the CoSi(100) slab with one Ta atom substituted at the Co site 3.0 Å below its Co/Si-terminated surface was studied in RPBE on rescaled rev-vdW-DF2 geometries (remark: the same calculation in rev-vdW-DF2 missed its lab check on pure metals; the clean slab may be magnetic), where its substitution energy ΔE_sub (Ta source: solid Ta, Co sink: bulk ferromagnetic Co) equals 1.98 eV.
an adlayer of atomic N on Si-terminated HfSi(210) (axes b < c < a) (1.07 nm² cell) was studied in RPBE//rev-vdW-DF2 (remark: not checked against measurements; the surface itself rearranges; at best metastable in rev-vdW-DF2; lies above a mixture of thinner and denser layers in rev-vdW-DF2), where its average formation energy per adsorbate at a coverage of 12.2 nm⁻², relative to gas-phase N2 equals -0.52 eV and its average formation energy per adsorbate at a coverage of 13.1 nm⁻², relative to gas-phase N2 equals -0.57 eV.
Within rev-vdW-DF2, the decomposition of the PH adsorbate to H and P adatoms on mixed Al/Rh-terminated RhAl(110) is found to have a length of the breaking P-H bond in the transition state of 1.99 angstrom, an absolute value of the transition-state imaginary frequency, frozen slab of 438 1/cm, a net atomic Bader charges summed over the adsorbate in the transition state of -0.55 e and a ZPE correction to the forward barrier of -0.07 eV.
Within ωB97M(2)//PBE0-D3(BJ), the gas-phase reaction Mo(NEt2)5 → Mo(NHEt)(NEt2)4 + C2H4 (remark: not checked against measurements) is found to have a reaction enthalpy at 298 K of 45.6 kJ mol⁻¹.
Within r²SCAN+rVV10, β-phase Si3N4(0001) with 6.0 NH2 and 6.0 NH per square nanometre and WOCl4 adsorbed on it (adsorbed as the whole molecule, 0.67 per square nanometre) (remark: the gap nearly closes, so it's sensitive to the cell and method) is found to have an E_def,surf of 0.60 eV, a distortion energy of the adsorbate, E_dist,ads of 1.31 eV, an interaction energy (E_int) of the distorted fragments, adsorbate and surface of -3.18 eV, an E_ads,nl (nonlocal dispersion part of the adsorption energy) of -0.48 eV, a change in zero-point vibrational energy on adsorption of 0.01 eV and a harmonic wavenumber of the highest-frequency adsorbate mode of 994 1/cm.
Within LC-ωPBE-D3(BJ)/SMD//B3LYP-D4 with no outer waters, the aqueous conversion of [WO3(C2H4NO2)(OH)]²⁻ (distorted octahedral, singlet, ligand bound by 1 amine N and 1 carboxyl O) to [WO3(C2H4NO2)(OH)]²⁻ (trigonal bipyramidal, singlet, ligand bound by 1 amine N) (ligand, in any protonation state: glycinate) (remark: not checked against measurements) is found to have a ΔG° at 25 °C of 8.1 kJ mol⁻¹.
Within RPBE ΔSCF on r²SCAN+rVV10 geometries, a surface Co atom (bonded to 7 Si, and to C of the adsorbate; 0.3 Å below the adsorbate-free surface's top heavy atom) beside reacted COS (split into CO (on Co) and S (on Co and Si)) on bare CoSi2(111), ending in a Si-Co-Si trilayer (coverage 0.91 per nm²) (remark: its lab check passed, but had no case like this; other products may be lower) is found to have a binding energy offset of the cobalt 2p3/2 photoemission peak from the substrate's own peak of 0.53 eV.
CH2 bound to hydroxylated monoclinic HfO2(-111), areal OH densities: terminal 2.3/nm², bridging 2.3/nm² (coverage 0.76 per nm², reacted: CH3 (with H from the surface, on O)) was studied in rev-vdW-DF2//r²SCAN+rVV10 (remark: not checked against measurements; other products may be lower), where its reaction energy for chemisorption from the gas, with reaction at the surface (negative = exothermic) equals -4.03 eV.
Within r²SCAN ΔSCF on r²SCAN+rVV10 geometries, an F atom (bonded to C; one of 6 alike) of intact adsorbed hexafluorobutadiene on bare NiSi(010), in the setting Pnma, whose b is the shortest axis (coverage 0.89 per nm²) (remark: its lab check passed, but had no case like this; the thin slab distorts; the surface is metastable, as it has a lower form; at best metastable, as a reacted form is lower) is found to have a F 1s core-level binding energy relative to E_F (calibrated against one experimental peak) of 686.17 eV.
gaseous IrH(CO) (name: carbonylhydridoiridium) was studied in CCSD(T)//ωB97X-D3(BJ) (remark: not checked against measurements), where its vertical ionisation energy (VIE) equals 8.46 eV, its IE_ad equals 8.40 eV, its electron affinity at the fixed neutral geometry equals 1.07 eV and its anion VDE equals 2.83 eV.
An O atom (neighbours Zn at 1.96 Å (which has 4 O), Zn at 1.97 Å (3 O), In at 2.19 Å (6 O), In at 2.41 Å (6 O); 3.52 Å from the defect) at an O vacancy (charge +1; the missing O was bonded to 1 In and 2 Zn; nearest metals Zn at 1.8 Å, In at 2.1 Å, Zn at 2.5 Å, In at 3.5 Å and In at 3.5 Å) in indium zinc oxide (amorphous, 2 In per 1 Zn) was studied in LAK on r²SCAN geometries (remark: a learned potential made the glass; this form is never the stable one in HSE06), where its local s spin magnetization inside the PAW sphere equals 0.004 electrons and its on-site p spin magnetisation within the PAW radius equals 0.052 electrons.
Within harmonic transition-state theory on optB88-vdW//rev-vdW-DF2, conversion of the ring species cyclo[CH(O)CH2CH2CHCHCH2CH2CH]* to cyclo[CCH2CH2CH(O)CHCH2CH2CH]* with release of H* onto Ru(0001) (remark: the same calculation in rev-vdW-DF2 missed its lab check on barriers) is found to have a log10 of the forward rate coefficient in s⁻¹ at 200 °C of 12.1, a log10 of the forward rate coefficient in s⁻¹ at 300 °C of 12.3, a log10 of the forward rate coefficient in s⁻¹ at 400 °C of 12.5 and a log10 of the reverse rate constant in s⁻¹ at 300 °C, per site at unit coverages of 7.8.
Within PBE0-D3(BJ), the gas-phase reaction InMe(NMe2)2 → In(NMe2)2 + Me is found to have an initial-state In-C bond length for the ligand that is lost of 2.141 angstrom, a total Mayer-Wiberg bond order to the leaving ligand of 0.88, a relaxed stretching force constant of the bond being broken of 199 N/m, a sum of Bader atomic charges over the leaving ligand in the reactant of -0.35 e and an electronic dissociation energy with fragments kept at their geometries in the reactant of 311 kJ mol⁻¹.
the gas-phase dissociation TiF(NMe2) → Ti(NMe2) + F was studied in CCSD(T)//ωB97X-D3(BJ) (remark: not checked against measurements; a ground state's spin is unsure), where its bond dissociation energy (BDE) at 0 K equals 6.67 eV.
Within HSE06+D3(BJ), an O vacancy near the interface of amorphous HfO2 on monolayer MoS2 (5.2 Å into the amorphous HfO2 from interface 1, at a site bonded to 4 Hf) (remark: one site in one model; one charge is only metastable; a nearby site is lower; a lower state of another sort isn't counted; not converged with the cell's size; a lower structure may be missing; this method missed its lab check) is found to have a trap energy E_T − E_V for the +2/0 transition, with respect to the a-HfO2 valence band of 3.71 eV and a trap depth below the conduction band of amorphous HfO2, +2/0 transition of 1.84 eV.
InMe3 adsorbed on hydroxylated bixbyite In2O3(111), with 3.4 bridging OH per nm² (coverage 0.56 per nm², intact) was studied in r²SCAN+rVV10 (remark: at best metastable, as a reacted form is lower in r2SCAN+rVV10), where its net atoms-in-molecules (Bader) charge on the adsorbate equals -0.06 e and its adsorbate-induced shift of the vacuum level equals 0.30 eV.
the cyclo[C(CH2CH3)(SiI2)CHCHCHCH](a) → cyclo[C(CH2CH3)(SiI)CHCHCHCH](a) + I(a) step on a NiSi2(111) slab with Si termination was studied in rev-vdW-DF2 (remark: this method missed its lab check), where its transition-state energy relative to the adsorbed reactant equals 0.43 eV.
gaseous GaFCl2⁻ (doublet, anion of: dichlorofluorogallium) was studied in ωB97X-D3(BJ), where its ZPE equals 0.103 eV.
Hf(NMe2)4 adsorbed on hydroxylated rutile SnO2(110), with 4.7 terminal OH and 4.7 bridging OH per nm² (adsorbed as the whole molecule, 0.78 per square nanometre) was studied in r²SCAN+rVV10 (remark: the gap nearly closes, so it's sensitive to the cell and method; at best metastable, as a reacted form is lower in r2SCAN+rVV10), where its shortest bond from adsorbate Hf to surface O equals 2.24 angstrom, its minimum H-bond length, surface O-H···N (H···acceptor distance) equals 1.99 angstrom, its largest change in Hf-N bond length on adsorption equals 0.131 angstrom and its largest change in C-N bond length on adsorption equals -0.011 angstrom.
Within PBEsol ΔSCF on r²SCAN+rVV10 geometries, a Si atom (in H6NSi3; bonded to 2 H and N, and to 2 Mo of the surface; one of 3 alike) of reacted trisilylamine (split into H7NSi3 (on Mo) and 2 × H (on Mo)) on bare Mo(110) slab (areal coverage of 0.89 per square nanometer) (remark: its lab check passed, but had no case like this; other products may be lower) is found to have a Si 2p3/2 core-level binding energy relative to E_F (calibrated against one experimental peak) of 100.12 eV.
a single gas-phase pair of neutral Ni and I atoms (lowest electronic state found, relative to the separated-atom limit) was studied in scalar-relativistic PBE0 (remark: not checked against measurements), where its interatomic potential energy U(r) at r = 0.3 Å equals 9096.3 eV, its interatomic potential energy U(r) at r = 0.35 Å equals 6113.4 eV, its interatomic potential energy U(r) at r = 0.4 Å equals 4289.9 eV, its interatomic potential energy U(r) at r = 0.45 Å equals 3058.6 eV, its interatomic potential energy U(r) at r = 0.5 Å equals 2177.3 eV and its interatomic potential energy U(r) at r = 0.6 Å equals 1173.9 eV.
Within r²SCAN+rVV10//rev-vdW-DF2, the reaction ScCpCl* → ScCl* + (Cp)* on Al/Sc-terminated Al3Sc(111) (remark: the same calculation in rev-vdW-DF2 missed its lab check; DFT didn't follow the whole path) is found to have a transition-state energy relative to the adsorbed reactant of 1.92 eV.
Within harmonic transition-state theory on rev-vdW-DF2, the surface reaction MoCl4* + H* → MoCl3* + HCl* on the Si-terminated Mo3Si(110) surface (remark: this method missed its lab check on barriers; the saddle is only one stage's, and another may be higher; DFT didn't follow the whole path) is found to have a log10 of the forward rate coefficient in s⁻¹ per surface site at 200 °C, for unit coverages of the reactants of 4.6, a log10 of the forward rate coefficient in s⁻¹ per surface site at 300 °C, for unit coverages of the reactants of 6.2, a log10 of the forward rate coefficient in s⁻¹ per surface site at 400 °C, for unit coverages of the reactants of 7.3 and a log10 of the reverse rate constant in s⁻¹ at 300 °C, per site at unit coverages of 7.9.
Interstitial As in tetragonal BaTiO3 [P4mm] was studied in r²SCAN with HSE06 band edges (remark: the perfect host is probably unstable at 0 K; a lower state may be missing; an unsure finite-size correction; a charge may not be stable; the host's gap is unsure), where its (5+/4+) transition level above the valence band equals 1.08 eV and its (5+/4+) transition level below the conduction band equals 2.23 eV.
Within PBEsol + Boltzmann transport with a constant mean free path, intermetallic BaPd5 [P6/mmm, no. 191] (cell and coordinates from the r²SCAN meta-GGA) (remark: the same calculation in r2SCAN missed its lab check; a component's sign depends on the scattering that is assumed) is found to have a 295 K ordinary Hall coeff. (low field, B along a, − for electrons, + for holes) of 0.511 ×10⁻¹⁰ m³/C, a weak-field ordinary Hall constant at 295 K for a c-axis field (positive if hole-like) of 3.48 ×10⁻¹⁰ m³/C and a low-field ordinary Hall constant at 295 K, averaged over field directions (positive if hole-like) of 1.50 ×10⁻¹⁰ m³/C.
Within ωB97M-V//ωB97X-D3(BJ), gaseous Hf(NMe2)2(OH) (name: bis(dimethylamido)(hydroxo)hafnium) (remark: not checked against measurements) is found to have a vertical ionisation energy (VIE) of 5.77 eV, an IE_ad of 5.55 eV, an electron affinity at the fixed neutral geometry of 0.09 eV, an adiabatic electron affinity of 0.26 eV and an anion VDE of 0.54 eV.
An O atom (bonded to 1 Ga and 3 Zn; 2.94 Å from the defect) at interstitial H (charge +1; as a hydroxyl; nearest metals Zn at 2.4 Å, Zn at 2.5 Å, Ga at 2.6 Å, In at 2.8 Å and Zn at 2.8 Å) in amorphous InGaZnO4 (cooled at 270 K/ps) was studied in r2SCAN (remark: not checked against measurements; a learned potential made the glass; includes a lasting rearrangement of the glass; without the cell's charged background, about 0.2 eV higher per unit of positive charge; with the core hole its sign may differ), where its O 1s binding energy shift in the initial-state approximation, relative to the O mean in the pristine film equals -0.10 eV and its O 1s BE shift (initial state only, same atom, defective minus pristine) equals -0.04 eV.
the gas-phase dissociative ionization e⁻ + HfCpH → HfCp⁺ + H + 2 e⁻ was studied in PBE0-D3(BJ)//ωB97X-D3(BJ) (remark: not checked against measurements; a ground state's spin is unsure; a structure keeps a stray imaginary mode), where its thermodynamic energy threshold E_thr at 0 K equals 8.91 eV.
the dissociative attachment of a free electron to WCl(NH2) (gas phase, products W(NH2)⁻ and Cl) was studied in PBE0-D3(BJ)//ωB97X-D3(BJ) (remark: not checked against measurements; a ground state's spin is unsure), where its thermodynamic energy threshold E_thr at 0 K equals 4.23 eV.
aqueous-phase scission of the silicon–oxygen bond in Si(OSiH3)(OH)2-OH (a molecular model for SiO2) by HF (with 3 extra explicit water molecules and 1 M etchant, via an associative route) was studied in PBE0-D3(BJ)/SMD//B3LYP-D4 (remark: this method missed its lab check), where its ΔG_RC relative to isolated reactants (T = 25 °C) equals 12.0 kJ mol⁻¹, its Gibbs free energy of the first transition state (Si-F bond formation and 2 H transfers) relative to the separated reactants at 25 °C equals 56.0 kJ mol⁻¹, its ΔG for forming the first intermediate, an adduct, from the separate reactants at 25 °C equals 41.7 kJ mol⁻¹, its TS2 free energy referenced to the free reactants (H-transfer step, T = 25 °C) equals 49.1 kJ mol⁻¹, its Gibbs free energy of the second intermediate (adduct) relative to the separated reactants at 25 °C equals 21.4 kJ mol⁻¹ and its Gibbs energy of the third reaction intermediate (adduct) minus the summed Gibbs energies of the individual reactants at 25 °C equals 23.4 kJ mol⁻¹.
an intermediate of the gas-phase ligand exchange Cu(Me-amd) + BH3 → CuH + BH2N(C(CH3)(NCH3))(CH3) (singlet, with both the old and the new bonds; Me-amd: N,N'-dimethylacetamidinate) was studied in ωB97M-V//ωB97X-D3(BJ) (remark: not checked against measurements), where its relative enthalpy at 298 K (vs. separated reactants) equals -262.7 kJ mol⁻¹.
Within LAK, intermetallic ScPtZn [Cmcm, no. 63] (crystal structure from r2SCAN, cell edges a, c, b in order of increasing length) is found to have a ballistic conductance per unit area across the (001) plane of 0.556 ×10¹⁵ S/m², a ballistic conductance per unit area across the (100) plane of 0.669 ×10¹⁵ S/m², a ballistic conductance per unit area across the (010) plane of 0.444 ×10¹⁵ S/m², a ballistic conductance per unit area across the (110) plane of 0.647 ×10¹⁵ S/m², a ballistic conductance per unit area across the (101) plane of 0.619 ×10¹⁵ S/m² and a ballistic conductance per unit area across the (011) plane of 0.514 ×10¹⁵ S/m².